Calculations on HfNbCS (space group P-6m2) with PBEsol yield a density of states within about 0.4 eV of the Fermi level of 0.337 states/eV per atom.

Calculations on tetragonal NiPdGe (space group P4/nmm) with HSE06 (remark: doubtful: it includes the strain energy of another functional's geometry) yield an energy of formation of -0.6 eV/atom.

With WC, we obtain for tetragonal WZr2Si2 (space group P4/mbm) a computed band gap of 0.0 eV.

With HSE12, we obtain for Fe3Pd2Pt2Ni (space group P4/nmm) (2 + 2 superlattice) a computed band gap of 0.0 eV.